Computed values

φ-AgIn2 [I4/mcm, #140], (111) top surface, current in that plane and perpendicular to [10-1], single crystal with fully diffuse surfaces by r2SCAN + a Boltzmann size-effect model (remark: not checked against measurements; its bulk resistivity comes from a calculation that missed its lab check) → thin-film resistivity at 295 K and 5 nm thickness 22.5 μΩ·cm, thin-film resistivity at 295 K and 10 nm thickness 17.4 μΩ·cm, thin-film resistivity at 295 K and 20 nm thickness 14.9 μΩ·cm
hcp ruthenium [P6_3/mmc, #194], (11-20) top surface, current in that plane and perpendicular to [0001], single crystal with fully diffuse surfaces by r2SCAN + a Boltzmann size-effect model → thin-film resistivity at 295 K and 5 nm thickness 13.3 μΩ·cm, thin-film resistivity at 295 K and 10 nm thickness 10.0 μΩ·cm, thin-film resistivity at 295 K and 20 nm thickness 8.39 μΩ·cm
B19 AuCd [Pmma], (111) top surface, current in that plane and perpendicular to [1-10], single crystal with fully diffuse surfaces by r2SCAN + a Boltzmann size-effect model (remark: not checked against measurements; its bulk resistivity comes from a calculation that missed its lab check) → thin-film resistivity at 295 K and 5 nm thickness 15.9 μΩ·cm, thin-film resistivity at 295 K and 10 nm thickness 12.2 μΩ·cm, thin-film resistivity at 295 K and 20 nm thickness 10.1 μΩ·cm
RuSb [Pnma, #62], (011) top surface, current along [100], single crystal with fully diffuse surfaces by r2SCAN + a Boltzmann size-effect model (remark: not checked against measurements; its bulk resistivity comes from a calculation that missed its lab check) → thin-film resistivity at 295 K and 5 nm thickness 118 μΩ·cm, thin-film resistivity at 295 K and 10 nm thickness 107 μΩ·cm, thin-film resistivity at 295 K and 20 nm thickness 101 μΩ·cm
Pt2Mo-type VNi2 [Immm], (110) top surface, current along [1-10], single crystal with fully diffuse surfaces by r2SCAN + a Boltzmann size-effect model (remark: not checked against measurements; its bulk resistivity comes from a calculation that missed its lab check) → thin-film resistivity at 295 K and 5 nm thickness 18.9 μΩ·cm, thin-film resistivity at 295 K and 10 nm thickness 15.5 μΩ·cm, thin-film resistivity at 295 K and 20 nm thickness 13.8 μΩ·cm
ZrIr [Cmcm], averaged over orientations, single crystal with fully diffuse surfaces by r2SCAN with spin–orbit coupling + a Boltzmann size-effect model (remark: not checked against measurements; its bulk resistivity comes from a calculation that missed its lab check) → thin-film resistivity at 295 K and 5 nm thickness 58.2 μΩ·cm, thin-film resistivity at 295 K and 10 nm thickness 43.3 μΩ·cm, thin-film resistivity at 295 K and 20 nm thickness 35.1 μΩ·cm, thin-film resistivity at 295 K and 50 nm thickness 30.2 μΩ·cm
beta1-NiZn, averaged over orientations, single crystal with fully diffuse surfaces by RPBE + a Boltzmann size-effect model (remark: not checked against measurements; its bulk resistivity comes from a calculation that missed its lab check) → thin-film resistivity at 295 K and 5 nm thickness 15.3 μΩ·cm, thin-film resistivity at 295 K and 10 nm thickness 10.3 μΩ·cm, thin-film resistivity at 295 K and 20 nm thickness 7.55 μΩ·cm, thin-film resistivity at 295 K and 50 nm thickness 5.77 μΩ·cm
bcc tantalum, averaged over orientations, single crystal with fully diffuse surfaces by r2SCAN + a Boltzmann size-effect model → thin-film resistivity at 295 K and 5 nm thickness 18.1 μΩ·cm, thin-film resistivity at 295 K and 10 nm thickness 15.9 μΩ·cm, thin-film resistivity at 295 K and 20 nm thickness 14.9 μΩ·cm, thin-film resistivity at 295 K and 50 nm thickness 14.3 μΩ·cm